[DFT-PBEsol] IrO8Ru2W (Cmmm, #65), neutral oxygen-site vacancy (next to 2 Ru and 1 W), periodic cell with 24 atoms: density of states within about 0.4 eV of the Fermi level = 0.641 states/eV per atom
[MACE-MPA-0 (machine-learned potential)] Sc2Ge2Te5 (P-3m1), As substituting for Te (next to 6 Ge), 1 in 20 (remark: doubtful: it includes the strain energy of another functional's geometry): substitution energy = 0.37 eV
[DFT-PBEsol] CrMnSb2 (Pnnm), V substituting for Cr, 12.5% V: density of states within about 0.4 eV of the Fermi level = 0.638 states/eV per atom, net spin moment of the cell = 42.42 μB, largest spin moment on one atom = 2.946 μB
[DFT-PBEsol] MnS (Fm-3m), (001) surface, 7.4 Å film (remark: not the ground state): net moment = 2.27 μB/atom
[SevenNet-l3i5 (machine-learned potential)] lithium chloride (Immm, #71), neutral chlorine-site vacancy, +1.6% biaxial (110) strain, 32-atom supercell, Cl-rich conditions: defect formation energy = 2.90 eV
[DFT-r2SCAN] β-lead(II) oxide, neutral copper interstitial defect, 32-site supercell, μ_Pb at the Pb-rich limit (remark: doubtful: it includes the strain energy of another functional's geometry): defect formation energy = 2.47 eV
[PBEsol+D3(BJ)] (100) ordered Cd0.2Zn0.8Se surface (I-4m2, #119), slab thickness = 8.0 Å: ionization energy = 5.56 eV
[PBE+D3(BJ)] InSbTe3 (R3m), sheet, 1 layer (remark: doubtful): electron affinity = 4.90 eV